{"formula": "Cd2Ag2Cs2Te3Se", "sg": "C2, monoclinic", "xc": "GGA-PBEsol", "lowest optical phonon at the zone centre (negative if imaginary) [cm⁻¹]": 29.59}
{"formula": "Mg3K2GeP4", "sg": "C222, orthorhombic", "xc": "PET-OMat-S (machine-learned potential)", "lowest optical phonon at the zone centre (negative if imaginary) [cm⁻¹]": 50.80, "mean lattice thermal conductivity at 300 K [W/(m K)]": 1.284, "mean lattice thermal conductivity at 300 K with a single isotope of each element [W/(m K)]": 1.308}
{"formula": "KAsF6 (potassium hexafluoroarsenate(V))", "sg": "R-3, rhombohedral", "xc": "r²SCAN", "lowest optical phonon at the zone centre (negative if imaginary) [cm⁻¹]": 64.17, "mean electronic relative permittivity": 1.966, "long-wavelength refractive index (mean over directions)": 1.402, "birefringence (extraordinary less ordinary index)": 0.012}
{"formula": "RbAgC2", "sg": "P4/mmm", "xc": "r²SCAN", "lowest optical phonon at the zone centre (negative if imaginary) [cm⁻¹]": 42.51, "mean electronic relative permittivity": 3.160, "long-wavelength refractive index (mean over directions)": 1.778, "birefringence (extraordinary less ordinary index)": 0.449}